Calculated properties

r2SCAN predicts that Sm3MnAlS7 (P63) has a mean phonon frequency (Sm) of 103 cm-1, a mean phonon frequency (Mn) of 147 cm-1, a mean phonon frequency (Al) of 339 cm-1 and a mean phonon frequency (S) of 238 cm-1.

r2SCAN predicts that Ag2InGaS4 (I-4) has a mean phonon frequency (Ag) of 67 cm-1, a mean phonon frequency (In) of 123 cm-1, a mean phonon frequency (Ga) of 179 cm-1 and a mean phonon frequency (S) of 256 cm-1.

r2SCAN+rVV10 predicts that chalcopyrite ZnGeSb2 has a mean phonon frequency of 144 cm-1, a Debye temperature of the mean phonon frequency of 277 K, a widest phonon gap of 10 cm-1, a zero point energy of 26.8 meV/atom and an isochoric specific heat at 298 K of 0.249 J/(g K).

r2SCAN+rVV10 gives GeAsS (Pnna) a mean phonon frequency (Ge) of 199 cm-1, a mean phonon frequency (As) of 170 cm-1 and a mean phonon frequency (S) of 244 cm-1.

r2SCAN gives Gd3SbO7 (Cmcm) a mean phonon frequency (Gd) of 132 cm-1, a mean phonon frequency (Sb) of 247 cm-1 and a mean phonon frequency (O) of 417 cm-1.

r2SCAN predicts that antiperovskite Y3InC has a mean phonon frequency of 188 cm-1, a Debye temperature of the mean phonon frequency of 361 K, a widest phonon gap of 71 cm-1, a zero point energy of 35.0 meV/atom and an isochoric specific heat at 298 K of 0.289 J/(g K).

r2SCAN predicts that BiRhO3 (R3c) has a mean phonon frequency (Bi) of 101 cm-1, a mean phonon frequency (Rh) of 236 cm-1 and a mean phonon frequency (O) of 414 cm-1.

r2SCAN gives orthorhombic SrNbO3 a mean phonon frequency (Sr) of 110 cm-1, a mean phonon frequency (Nb) of 253 cm-1 and a mean phonon frequency (O) of 399 cm-1.

r2SCAN+U gives CoMnWO6 (P-31c) a mean phonon frequency (Co) of 182 cm-1, a mean phonon frequency (Mn) of 337 cm-1, a mean phonon frequency (W) of 172 cm-1 and a mean phonon frequency (O) of 480 cm-1.

r2SCAN+U gives hexagonal perovskite RbNiCl3 a mean phonon frequency (Rb) of 55 cm-1, a mean phonon frequency (Ni) of 170 cm-1 and a mean phonon frequency (Cl) of 166 cm-1.

r2SCAN predicts that Ca2Zn2As3 (C2/m) has a mean phonon frequency (Ca) of 166 cm-1, a mean phonon frequency (Zn) of 133 cm-1 and a mean phonon frequency (As) of 151 cm-1.

r2SCAN predicts that B-type Sc2O3 has a mean phonon frequency (Sc) of 281 cm-1 and a mean phonon frequency (O) of 430 cm-1.